Computed values

Task: estimate the AM05 result for the neutral germanium vacancy in orthorhombic SnGeO4 (Cmmm, No. 65) (24-atom supercell, referenced to the pure elements) (remark: doubtful: it includes the strain energy of another functional's geometry).
Answer: defect formation enthalpy ΔH_f 10.88 eV